First-principles data

| crystal | system | method | remark | C_Q (e²qQ/h) of ¹⁷O [MHz] |
|---|---|---|---|---|
| amorphous InGaZnO4 (cooled at 270 K/ps) | O atom (bonded to 2 Ga and 2 Zn; 3.54 Å from the defect) at an O vacancy holding one H (charge -1; as H on metal; the missing O was bonded to 1 In, 1 Ga and 1 Zn; nearest metals Zn at 1.6 Å, In at 2.0 Å, Ga at 2.5 Å, Zn at 3.1 Å and Zn at 3.5 Å) | LAK on r²SCAN geometries | such values missed their lab check; a learned potential made the glass; it may ionize in a larger cell; metals trap two of the electrons, and in HSE06 such forms are almost never as stable as charge +1; includes a lasting rearrangement of the glass | -2.34 |